Computed values

* (011)-oriented LiTlCl4 surface (P2_1/c, monoclinic): r2SCAN+rVV10 ionization potential (IP) 8.14 eV
* (0001)-oriented Bi2GeTe4 surface (R-3m, rhombohedral): DFT-r2SCAN ionization potential (IP) 5.39 eV
* RbSiHSe (P21/m), (001) surface: r2SCAN+rVV10 ionization potential (IP) 3.67 eV
* (01-12)-oriented AcAlN2 surface (P3_121, trigonal): r2SCAN+rVV10 ionization potential (IP) 3.65 eV
* (0001)-oriented CuNF surface (P-3m1, trigonal): r2SCAN+D4 ionization potential (IP) 7.34 eV
* CuH (P63mc), (11-20) surface: r2SCAN+rVV10 ionization potential (IP) 4.55 eV
* (0001)-oriented Ge3WN6 surface (P-31m, trigonal): r2SCAN+rVV10 ionization potential (IP) 6.66 eV
* La2SF4 (R-3m), (10-11) surface: DFT-r2SCAN ionization potential (IP) 5.94 eV
* (001)-oriented LiSnOBr surface (P2_1/m, monoclinic): rev-vdW-DF2 ionization potential (IP) 5.97 eV
* (011)-oriented CsTlF2 surface (Pmmn, orthorhombic): r2SCAN+rVV10 ionization potential (IP) 5.54 eV
* NaLiF2 (R-3m), (10-14) surface: DFT-r2SCAN ionization potential (IP) 7.40 eV
* (110)-oriented Ca2LaSiN surface (P4/mmm, tetragonal): r2SCAN+rVV10 ionization potential (IP) 2.00 eV